the aqueous cleavage of the Zn-O bond of Zn(OH)(H2O)2-OSn(OH)3 (a cluster model of an oxide of In, Ga, Zn or Sn, such as IGZO or ITO) by H2O2 (keeping its O-O bond), 3 further explicit waters, etchant at 1 mol/L, a path on which the metal first binds the new group by ωB97M-V/SMD//B3LYP-D4 (remark: this method missed its lab check; the metal has fewer neighbors than in many solids, so may react far more easily than its film; the metal may hold too few waters; ωB97M-V's barriers on metals are below measured ones; forms with a further bridge, which can be much lower, were left out) -> gas-phase ΔEel part of the activation Gibbs energy at 25 °C 24.5 kJ mol⁻¹, continuum solvation contribution to the Gibbs energy of activation at 25 °C 14.0 kJ mol⁻¹, ZPE correction to the activation free energy at 25 °C -2.0 kJ mol⁻¹, thermal enthalpy contribution to ΔG‡ at 25 °C 0.6 kJ mol⁻¹, ΔG‡ − ΔH‡ at 25 °C (entropic term, −TΔS‡) -1.4 kJ mol⁻¹
aqueous cleavage of the Si-O bond of Si(OH)3-OSO2OH (a cluster model of SiO2 in sulfuric acid) by H2PO4⁻, associative pathway, 3 additional explicit waters, etchant concentration 1 mol/L by ωB97M-V/SMD//B3LYP-D4 (remark: this method missed its lab check) -> gas-phase ΔEel part of the activation Gibbs energy at 25 °C 15.6 kJ mol⁻¹, continuum solvation contribution to the Gibbs energy of activation at 25 °C -1.3 kJ mol⁻¹, ZPE correction to the activation free energy at 25 °C 5.9 kJ mol⁻¹, thermal enthalpy contribution to ΔG‡ at 25 °C -6.2 kJ mol⁻¹, ΔG‡ − ΔH‡ at 25 °C (entropic term, −TΔS‡) 13.2 kJ mol⁻¹
the aqueous cleavage of the In-O bond of In(OH)2(H2O)-OZn(OH)(H2O)2 (a cluster model of an oxide of In, Ga, Zn or Sn, such as IGZO or ITO) by HF, 3 further explicit waters, etchant at 1 mol/L, a path on which the metal first binds the new group by ωB97M-V/SMD//B3LYP-D4 (remark: this method missed its lab check; the metal has fewer neighbors than in many solids, so may react far more easily than its film; the metal may hold too few waters; ωB97M-V's barriers on metals are below measured ones; forms with a further bridge, which can be much lower, were left out) -> gas-phase ΔEel part of the activation Gibbs energy at 25 °C 70.3 kJ mol⁻¹, continuum solvation contribution to the Gibbs energy of activation at 25 °C -34.4 kJ mol⁻¹, ZPE correction to the activation free energy at 25 °C -4.0 kJ mol⁻¹, thermal enthalpy contribution to ΔG‡ at 25 °C -1.7 kJ mol⁻¹, ΔG‡ − ΔH‡ at 25 °C (entropic term, −TΔS‡) 4.5 kJ mol⁻¹
HO2⁻ attack on the Ti-N bond of Ti(OH)3-NH2 in water, with the O-O bond of HO2⁻ kept intact (cluster model of an oxidised Ti nitride surface), 3 additional explicit water molecules, 1 M etchant, pathway in which the metal first binds the incoming group by ωB97M-V/SMD//B3LYP-D4 (remark: this method missed its lab check; the metal has fewer neighbors than in many solids, so may react far more easily than its film; the metal may hold too few waters; ωB97M-V's barriers on metals are below measured ones) -> gas-phase ΔEel part of the activation Gibbs energy at 25 °C 56.7 kJ mol⁻¹, continuum solvation contribution to the Gibbs energy of activation at 25 °C -19.2 kJ mol⁻¹, ZPE correction to the activation free energy at 25 °C -12.2 kJ mol⁻¹, thermal enthalpy contribution to ΔG‡ at 25 °C -0.4 kJ mol⁻¹, ΔG‡ − ΔH‡ at 25 °C (entropic term, −TΔS‡) -1.1 kJ mol⁻¹
reaction of GeH(SiH3)2–SiH3 (model compound for SiGe) with HF and the H3O⁺ ion that cleaves the Ge–Si linkage in water, 3 additional explicit waters, 1 M preassociated etchant, dissociative mechanism by ωB97M-V/SMD//B3LYP-D4 (remark: this method missed its lab check; ωB97M-V's barriers for Ge and SiGe are far above those from measured etch rates) -> gas-phase ΔEel part of the activation Gibbs energy at 25 °C 86.0 kJ mol⁻¹, continuum solvation contribution to the Gibbs energy of activation at 25 °C 49.5 kJ mol⁻¹, ZPE correction to the activation free energy at 25 °C 0.1 kJ mol⁻¹, thermal enthalpy contribution to ΔG‡ at 25 °C 2.5 kJ mol⁻¹, ΔG‡ − ΔH‡ at 25 °C (entropic term, −TΔS‡) 49.9 kJ mol⁻¹
HF2⁻-mediated Si-Si bond rupture of SiF3-SiH2PH2 in aqueous solution, a cluster model of n-type (P-doped) Si, associative pathway, 3 additional explicit waters, etchant concentration 1 mol/L by ωB97M-V/SMD//B3LYP-D4 (remark: this method missed its lab check) -> gas-phase ΔEel part of the activation Gibbs energy at 25 °C 83.4 kJ mol⁻¹, continuum solvation contribution to the Gibbs energy of activation at 25 °C -34.1 kJ mol⁻¹, ZPE correction to the activation free energy at 25 °C 0.1 kJ mol⁻¹, thermal enthalpy contribution to ΔG‡ at 25 °C -4.0 kJ mol⁻¹, ΔG‡ − ΔH‡ at 25 °C (entropic term, −TΔS‡) 9.4 kJ mol⁻¹
H2PO4⁻-induced splitting of the Si–N bond of the water-solvated silicon nitride cluster SiH(OH)2-NHSiH3, associative pathway, 3 additional explicit waters, etchant concentration 1 mol/L by ωB97M-V/SMD//B3LYP-D4 (remark: this method missed its lab check; ωB97M-V's Si-N barriers are far below those from measured etch rates) -> gas-phase ΔEel part of the activation Gibbs energy at 25 °C -108.5 kJ mol⁻¹, continuum solvation contribution to the Gibbs energy of activation at 25 °C 94.1 kJ mol⁻¹, ZPE correction to the activation free energy at 25 °C 15.1 kJ mol⁻¹, thermal enthalpy contribution to ΔG‡ at 25 °C -3.2 kJ mol⁻¹, ΔG‡ − ΔH‡ at 25 °C (entropic term, −TΔS‡) 60.6 kJ mol⁻¹
Si-Si bond scission of SiH3-SiH3 by water in aqueous solution (silicon cluster model), microsolvated by 2 additional waters, in pure water, direct adduct-free channel by ωB97M-V/SMD//B3LYP-D4 (remark: this method missed its lab check) -> gas-phase ΔEel part of the activation Gibbs energy at 25 °C 171.5 kJ mol⁻¹, continuum solvation contribution to the Gibbs energy of activation at 25 °C -67.3 kJ mol⁻¹, ZPE correction to the activation free energy at 25 °C 3.1 kJ mol⁻¹, thermal enthalpy contribution to ΔG‡ at 25 °C -3.3 kJ mol⁻¹, ΔG‡ − ΔH‡ at 25 °C (entropic term, −TΔS‡) 41.7 kJ mol⁻¹
reaction in which the OH⁻ anion, accompanied by the N(CH3)4⁺ cation, splits the Si–C bond of Si(OSiH3)(OH)2–CH3 (a cluster model of a low-permittivity organosilicate) in water, associative mechanism, 3 additional explicit waters, preformed etchant complex at 1 mol/L by ωB97M-V/SMD//B3LYP-D4 (remark: this method missed its lab check; B3LYP-D4 and ωB97M-V disagree, so the saddle may be misplaced) -> gas-phase ΔEel part of the activation Gibbs energy at 25 °C 159.9 kJ mol⁻¹, continuum solvation contribution to the Gibbs energy of activation at 25 °C -21.9 kJ mol⁻¹, ZPE correction to the activation free energy at 25 °C -8.4 kJ mol⁻¹, thermal enthalpy contribution to ΔG‡ at 25 °C -0.8 kJ mol⁻¹, ΔG‡ − ΔH‡ at 25 °C (entropic term, −TΔS‡) 2.3 kJ mol⁻¹
GeH(SiH3)(OH)-SiH3 + NH4⁺/F⁻ (aqueous Ge–Si cleavage, SiGe cluster model), 3 additional explicit water molecules, 1 M preassociated etchant, direct pathway without adduct formation by ωB97M-V/SMD//B3LYP-D4 (remark: this method missed its lab check; rough, as its top isn't a saddle; ωB97M-V's barriers for Ge and SiGe are far above those from measured etch rates) -> gas-phase ΔEel part of the activation Gibbs energy at 25 °C 90.9 kJ mol⁻¹, continuum solvation contribution to the Gibbs energy of activation at 25 °C -9.6 kJ mol⁻¹, ZPE correction to the activation free energy at 25 °C 1.4 kJ mol⁻¹, thermal enthalpy contribution to ΔG‡ at 25 °C 0.4 kJ mol⁻¹, ΔG‡ − ΔH‡ at 25 °C (entropic term, −TΔS‡) 52.1 kJ mol⁻¹
aqueous cleavage of the Si-N bond of Si(SiH3)3-NHSiH3 (a cluster model of silicon-rich nitride) by F⁻, associative pathway, 3 additional explicit waters, etchant concentration 1 mol/L by ωB97M-V/SMD//B3LYP-D4 (remark: this method missed its lab check; the vibrations don't confirm a saddle; ωB97M-V's Si-N barriers are far below those from measured etch rates) -> gas-phase ΔEel part of the activation Gibbs energy at 25 °C -44.9 kJ mol⁻¹, continuum solvation contribution to the Gibbs energy of activation at 25 °C 53.3 kJ mol⁻¹, ZPE correction to the activation free energy at 25 °C 6.2 kJ mol⁻¹, thermal enthalpy contribution to ΔG‡ at 25 °C -2.3 kJ mol⁻¹, ΔG‡ − ΔH‡ at 25 °C (entropic term, −TΔS‡) 61.8 kJ mol⁻¹
Ge–Se bond cleavage in GeH2(OH)-SeGeH3 (a cluster model of GeSe) by HCl in aqueous solution, associative mechanism, 3 additional explicit waters, preformed etchant complex at 1 mol/L by ωB97M-V/SMD//B3LYP-D4 (remark: this method missed its lab check) -> gas-phase ΔEel part of the activation Gibbs energy at 25 °C -31.4 kJ mol⁻¹, continuum solvation contribution to the Gibbs energy of activation at 25 °C 32.0 kJ mol⁻¹, ZPE correction to the activation free energy at 25 °C 5.7 kJ mol⁻¹, thermal enthalpy contribution to ΔG‡ at 25 °C 1.8 kJ mol⁻¹, ΔG‡ − ΔH‡ at 25 °C (entropic term, −TΔS‡) 49.2 kJ mol⁻¹
In-O hydrolysis step in acidic wet etching of In2O3 (modeled by the In(OH)2(H2O)-OIn(OH)2(H2O) cluster) with aqueous H3O⁺, hydrolysis reaction, 3 additional explicit waters, etchant concentration 1 mol/L by ωB97M-V/SMD//B3LYP-D4 (remark: this method missed its lab check; the metal has fewer neighbors than in many solids, so may react far more easily than its film; the metal may hold too few waters; ωB97M-V's barriers on metals are below measured ones; forms with a further bridge, which can be much lower, were left out) -> gas-phase ΔEel part of the activation Gibbs energy at 25 °C 74.8 kJ mol⁻¹, continuum solvation contribution to the Gibbs energy of activation at 25 °C -22.6 kJ mol⁻¹, ZPE correction to the activation free energy at 25 °C -7.0 kJ mol⁻¹, thermal enthalpy contribution to ΔG‡ at 25 °C 0.9 kJ mol⁻¹, ΔG‡ − ΔH‡ at 25 °C (entropic term, −TΔS‡) -2.4 kJ mol⁻¹
oxidation by aqueous H2O2 plus F⁻ anion of the Si-Si back bond of SiHF-Si on an edge of an H-capped Si10 cluster ((100) model), 3 additional explicit water molecules, 1 M preassociated etchant, stepwise oxidation by ωB97M-V/SMD//B3LYP-D4 (remark: this method missed its lab check; B3LYP-D4 and ωB97M-V disagree, so the saddle may be misplaced) -> gas-phase ΔEel part of the activation Gibbs energy at 25 °C 74.5 kJ mol⁻¹, continuum solvation contribution to the Gibbs energy of activation at 25 °C 6.7 kJ mol⁻¹, ZPE correction to the activation free energy at 25 °C -11.2 kJ mol⁻¹, thermal enthalpy contribution to ΔG‡ at 25 °C -0.9 kJ mol⁻¹, ΔG‡ − ΔH‡ at 25 °C (entropic term, −TΔS‡) 0.8 kJ mol⁻¹
OH⁻-induced rupture of the Si–F bond of Si(OH)3-F in aqueous media, associative pathway, 6 additional explicit waters, etchant concentration 1 mol/L by ωB97M-V/SMD//B3LYP-D4 (remark: this method missed its lab check) -> gas-phase ΔEel part of the activation Gibbs energy at 25 °C 37.8 kJ mol⁻¹, continuum solvation contribution to the Gibbs energy of activation at 25 °C 17.8 kJ mol⁻¹, ZPE correction to the activation free energy at 25 °C -4.3 kJ mol⁻¹, thermal enthalpy contribution to ΔG‡ at 25 °C -4.9 kJ mol⁻¹, ΔG‡ − ΔH‡ at 25 °C (entropic term, −TΔS‡) 12.2 kJ mol⁻¹
aqueous Ge–Ge bond scission in the Ge model cluster GeH2(GeH3)–GeH3 by HF, no further explicit waters, etchant at 1 mol/L, direct path with no adduct by ωB97M-V/SMD//B3LYP-D4 (remark: this method missed its lab check; ωB97M-V's barriers for Ge and SiGe are far above those from measured etch rates) -> gas-phase ΔEel part of the activation Gibbs energy at 25 °C 234.0 kJ mol⁻¹, continuum solvation contribution to the Gibbs energy of activation at 25 °C -64.2 kJ mol⁻¹, ZPE correction to the activation free energy at 25 °C -3.9 kJ mol⁻¹, thermal enthalpy contribution to ΔG‡ at 25 °C -1.0 kJ mol⁻¹, ΔG‡ − ΔH‡ at 25 °C (entropic term, −TΔS‡) 28.8 kJ mol⁻¹